amorphous SiO2 surface carrying 4.1 × 10¹⁴ OH/cm², band of the Si-O stretch of O bonded to Hf and Si (mixed with the antisymmetric Hf-O stretch of O bonded to Hf and Si; the lower in wavenumber of 2 such; one mode per cell) at the reacting site after the step (O)2HfCl2* + H2O → (O)2HfCl(OH)* + HCl (earlier: HfCl4 binds at O-H and loses Cl as HCl, then the grafted group loses Cl as HCl to another O-H), cell area 1.5 nm² / rev-vdW-DF2 (remark: one small patch, and a learned potential made the glass; the product may have lower forms) / ⟨d⟩ of the stretching bonds 1.610 Å